First-principles data

gaseous HfEtCl3⁺, doublet, cation of: trichloro(ethyl)hafnium by ωB97X-D3(BJ) => stockholder (Hirshfeld) charge on Hf 0.77 e, Hirshfeld charge of the ethyl ligand 0.45 e, Hirshfeld charge q(Cl) per atom -0.07 e, Hirshfeld N$_{α}$ − N$_{β}$ for the Hf atom 0.18, Hirshfeld ρ$_{spin}$(C₂H₅) 0.79, Hirshfeld spin on each Cl 0.01
gaseous HfCl3(NEtMe)⁺, doublet, cation of: trichloro(ethylmethylamido)hafnium by ωB97X-D3(BJ) => stockholder (Hirshfeld) charge on Hf 0.75 e, Hirshfeld charge q(Cl) per atom -0.10 e, net charge on the NEtMe moiety from Hirshfeld population analysis 0.54 e, Hirshfeld N$_{α}$ − N$_{β}$ for the Hf atom 0.04, Hirshfeld spin on each Cl 0.01, Hirshfeld spin population of the ethylmethylamido group 0.94
gaseous Hf(NCO)4⁺, doublet, cation of: tetrakis(isocyanato)hafnium by ωB97X-D3(BJ) => stockholder (Hirshfeld) charge on Hf 1.07 e, least positive Hirshfeld charge on one isocyanato ligand -0.13 e, most positive Hirshfeld charge on one isocyanato ligand 0.10 e, Hirshfeld N$_{α}$ − N$_{β}$ for the Hf atom -0.02, lowest Hirshfeld spin population on one isocyanato ligand 0.00, highest Hirshfeld spin population on one isocyanato ligand 0.51
gaseous Hf(NCO)2⁻, doublet, anion of: bis(isocyanato)hafnium by ωB97X-D3(BJ) => stockholder (Hirshfeld) charge on Hf 0.01 e, Hirshfeld charge on each isocyanato ligand -0.50 e, Hirshfeld N$_{α}$ − N$_{β}$ for the Hf atom 0.98, Hirshfeld spin population on each isocyanato ligand 0.01
gaseous Hf(NH2)2(NMe2)2, name: diamidobis(dimethylamido)hafnium by ωB97X-D3(BJ) => stockholder (Hirshfeld) charge on Hf 0.73 e, net charge of each amido ligand from Hirshfeld population analysis -0.20 e, lowest Hirshfeld group charge among the N(CH3)2 ligands -0.16 e, highest charge on one dimethylamino ligand from Hirshfeld population analysis -0.15 e
gaseous HfCp2(OH)⁺, singlet, cation of: bis(cyclopentadienyl)(hydroxo)hafnium by ωB97X-D3(BJ) => stockholder (Hirshfeld) charge on Hf 0.78 e, sum of Hirshfeld atomic charges over each C5H5 ligand 0.19 e, Hirshfeld partial charge of the OH fragment -0.16 e
gaseous HfH2⁺, doublet, cation of: hafnium dihydride by ωB97X-D3(BJ) => stockholder (Hirshfeld) charge on Hf 1.20 e, Hirshfeld charge q(H) per atom -0.10 e, Hirshfeld N$_{α}$ − N$_{β}$ for the Hf atom 0.98, Hirshfeld spin on each H 0.01
gaseous HfCp2Cl⁻, singlet, anion of: chlorobis(cyclopentadienyl)hafnium by ωB97X-D3(BJ) => stockholder (Hirshfeld) charge on Hf 0.28 e, sum of Hirshfeld atomic charges over each C5H5 ligand -0.46 e, stockholder (Hirshfeld) charge on Cl -0.36 e
gaseous HfCpMe2⁻, singlet, anion of: (cyclopentadienyl)dimethylhafnium by ωB97X-D3(BJ) => stockholder (Hirshfeld) charge on Hf 0.26 e, Hirshfeld fragment charge of Cp -0.50 e, Hirshfeld fragment charge per coordinated methyl group -0.38 e
gaseous Hf(OEt)4⁻, doublet, anion of: tetraethoxohafnium by ωB97X-D3(BJ) (remark: the ion is at best metastable) => stockholder (Hirshfeld) charge on Hf 0.51 e, least positive Hirshfeld charge on one ethoxo ligand -0.39 e, most positive Hirshfeld charge on one ethoxo ligand -0.36 e, Hirshfeld N$_{α}$ − N$_{β}$ for the Hf atom 0.83, lowest Hirshfeld spin population on one ethoxo ligand 0.03, highest Hirshfeld spin population on one ethoxo ligand 0.04
gaseous HfCl3(NEtMe)⁻, doublet, anion of: trichloro(ethylmethylamido)hafnium by ωB97X-D3(BJ) => stockholder (Hirshfeld) charge on Hf 0.37 e, Hirshfeld charge q(Cl) per atom -0.36 e, net charge on the NEtMe moiety from Hirshfeld population analysis -0.31 e, Hirshfeld N$_{α}$ − N$_{β}$ for the Hf atom 0.80, Hirshfeld spin on each Cl 0.04, Hirshfeld spin population of the ethylmethylamido group 0.08
gaseous HfCl2(NH2), name: amidodichlorohafnium by ωB97X-D3(BJ) => stockholder (Hirshfeld) charge on Hf 0.58 e, Hirshfeld charge q(Cl) per atom -0.22 e, Hirshfeld charge of the amido ligand -0.13 e, Hirshfeld N$_{α}$ − N$_{β}$ for the Hf atom 0.95, Hirshfeld spin on each Cl 0.02, Hirshfeld spin density on the amido ligand 0.01
gaseous HfOI, name: iodooxohafnium by ωB97X-D3(BJ) => stockholder (Hirshfeld) charge on Hf 0.65 e, stockholder (Hirshfeld) charge on O -0.48 e, stockholder (Hirshfeld) charge on I -0.17 e, Hirshfeld N$_{α}$ − N$_{β}$ for the Hf atom 0.95, Hirshfeld N$_{α}$ − N$_{β}$ for the O atom 0.00, Hirshfeld N$_{α}$ − N$_{β}$ for the I atom 0.04
gaseous Hf(MeCp)2(OMe)⁻, singlet, anion of: methoxobis(methylcyclopentadienyl)hafnium by ωB97X-D3(BJ) (remark: more diffuse functions might bind the anion more) => stockholder (Hirshfeld) charge on Hf 0.34 e, least positive Hirshfeld charge on one methylcyclopentadienyl ligand -0.51 e, most positive Hirshfeld charge on one methylcyclopentadienyl ligand -0.49 e, methoxo ligand charge (Hirshfeld) -0.34 e
gaseous HfCl4(thf)⁻, doublet, anion of: tetrachloro(tetrahydrofuran)hafnium by ωB97X-D3(BJ) => stockholder (Hirshfeld) charge on Hf 0.33 e, least positive Hirshfeld partial charge among the chlorine atoms -0.36 e, max. Hirshfeld charge on one Cl atom -0.34 e, Hirshfeld charge on the tetrahydrofuran ligand 0.05 e, Hirshfeld N$_{α}$ − N$_{β}$ for the Hf atom 0.78, minimum Hirshfeld atomic spin population ρ$_{s}$(Cl) 0.03
gaseous HfCpF2⁺, singlet, cation of: (cyclopentadienyl)difluorohafnium by ωB97X-D3(BJ) => stockholder (Hirshfeld) charge on Hf 1.12 e, Hirshfeld fragment charge of Cp 0.33 e, Hirshfeld charge q(F) per atom -0.23 e
gaseous HfCp(NH2), name: amido(cyclopentadienyl)hafnium by ωB97X-D3(BJ) => stockholder (Hirshfeld) charge on Hf 0.33 e, Hirshfeld fragment charge of Cp -0.11 e, Hirshfeld charge of the amido ligand -0.22 e
gaseous HfCl(NMe2)⁺, doublet, cation of: chloro(dimethylamido)hafnium by ωB97X-D3(BJ) => stockholder (Hirshfeld) charge on Hf 0.95 e, stockholder (Hirshfeld) charge on Cl -0.07 e, q$_{Hirshfeld}$(NMe2) 0.13 e, Hirshfeld N$_{α}$ − N$_{β}$ for the Hf atom 0.96, Hirshfeld N$_{α}$ − N$_{β}$ for the Cl atom 0.02, integrated spin density on the dimethylamido moiety (Hirshfeld partitioning) 0.02
gaseous HfPhCl3⁻, doublet, anion of: trichloro(phenyl)hafnium by ωB97X-D3(BJ) => stockholder (Hirshfeld) charge on Hf 0.42 e, Hirshfeld charge on the phenyl ligand -0.46 e, least positive Hirshfeld partial charge among the chlorine atoms -0.34 e, max. Hirshfeld charge on one Cl atom -0.31 e, Hirshfeld N$_{α}$ − N$_{β}$ for the Hf atom 0.80, Hirshfeld spin population on the phenyl ligand 0.09
gaseous HfI(NMe2)3⁺, doublet, cation of: tris(dimethylamido)iodohafnium by ωB97X-D3(BJ) => stockholder (Hirshfeld) charge on Hf 0.67 e, stockholder (Hirshfeld) charge on I -0.10 e, lowest Hirshfeld group charge among the N(CH3)2 ligands -0.01 e, highest charge on one dimethylamino ligand from Hirshfeld population analysis 0.41 e, Hirshfeld N$_{α}$ − N$_{β}$ for the Hf atom 0.00, Hirshfeld N$_{α}$ − N$_{β}$ for the I atom 0.01
gaseous Hf(NEtMe)3, name: tris(ethylmethylamido)hafnium by ωB97X-D3(BJ) => stockholder (Hirshfeld) charge on Hf 0.46 e, least positive Hirshfeld charge on one ethylmethylamido ligand -0.16 e, most positive Hirshfeld charge on one ethylmethylamido ligand -0.15 e, Hirshfeld N$_{α}$ − N$_{β}$ for the Hf atom 0.85, lowest Hirshfeld spin population on one ethylmethylamido ligand 0.04, highest Hirshfeld spin population on one ethylmethylamido ligand 0.05
gaseous Hf(MeCp)2Me⁻, singlet, anion of: methylbis(methylcyclopentadienyl)hafnium by ωB97X-D3(BJ) => stockholder (Hirshfeld) charge on Hf 0.32 e, least positive Hirshfeld charge on one methylcyclopentadienyl ligand -0.49 e, most positive Hirshfeld charge on one methylcyclopentadienyl ligand -0.48 e, Hirshfeld (stockholder) charge of the coordinated methyl group -0.35 e
gaseous Hf(OMe)4(CO)⁻, doublet, anion of: carbonyltetramethoxohafnium by ωB97X-D3(BJ) => stockholder (Hirshfeld) charge on Hf 0.70 e, lowest Hirshfeld group charge among the methoxy ligands -0.34 e, highest net Hirshfeld charge of any OCH3 ligand -0.32 e, net Hirshfeld charge on coordinated CO -0.36 e, Hirshfeld N$_{α}$ − N$_{β}$ for the Hf atom 0.20, lowest Hirshfeld spin population on any one OMe ligand 0.01
gaseous HfCp(OMe), name: (cyclopentadienyl)(methoxo)hafnium by ωB97X-D3(BJ) => stockholder (Hirshfeld) charge on Hf 0.33 e, Hirshfeld fragment charge of Cp -0.11 e, methoxo ligand charge (Hirshfeld) -0.22 e